Simulation summary

Br2 Cd1, nanosheet, under an in-plane biaxial strain of +1.5% | DFT-PBE (remark: without LO-TO splitting) | highest-frequency Γ mode without LO–TO splitting: 164 1/cm
Ge5Sn7 (Cm) | PET-MAD-S 1.6 (machine-learned potential) (remark: without LO-TO splitting) | highest-frequency Γ mode without LO–TO splitting: 239 1/cm
F5 Li1 Na4 (I4/mmm, no. 139) | DFT-PBE (remark: without LO-TO splitting) | highest-frequency Γ mode without LO–TO splitting: 461 1/cm
NiCu2Be (P4/mmm) | MACE-MPA-0 (machine-learned potential) (remark: without LO-TO splitting) | highest-frequency Γ mode without LO–TO splitting: 335 1/cm